crystal & space group & case & functional & remark & result \\
\hline
MoCrSi2 & P21 & (100)-plane biaxial strain: +1.6%, cell clamped out of plane & r2SCAN meta-GGA & doubtful & strain energy E_s 10.79 meV atom⁻¹ \\
Pt3PdGeSi3 & Pm & (010)-plane biaxial strain: +3% & PET-OMAD-S (machine-learned potential) & - & strain energy E_s 12.50 meV atom⁻¹; half-trace of the in-plane stress tensor (compression negative) 4.333 GPa \\
PbSnSSe & Pmm2 & under +4.5% shear between [010] and [100] & DFT (PBEsol) & - & strain energy E_s 2.728 meV atom⁻¹; shearing stress (τ) 0.731 GPa \\
Mn3ZnF8 & P-42m & +2.4% [001] uniaxial strain & SevenNet-0 (machine-learned potential) & - & strain energy E_s 1.784 meV atom⁻¹; applied uniaxial stress (σ > 0 for tension) 1.734 GPa \\